At the HSE06 level, Cs2ZnSnTe3Se (#8) shows a mean nearest-neighbour (NN) distance of tellurium for a coordination number of 2 of 2.751 Å and a mean nearest-neighbour (NN) distance of selenium for a coordination number of 2 of 2.553 Å.
At the r2SCAN level, MgTl2SiTe3Se (Cm) shows a mean nearest-neighbour (NN) distance of tellurium for a coordination number of 2 of 2.683 Å and a mean nearest-neighbour (NN) distance of selenium for a coordination number of 2 of 2.441 Å.
According to HSE06, ordered Ga2Te2.5Se0.5 (#1) has a mean nearest-neighbour (NN) distance of tellurium for a coordination number of 2 of 2.643 Å.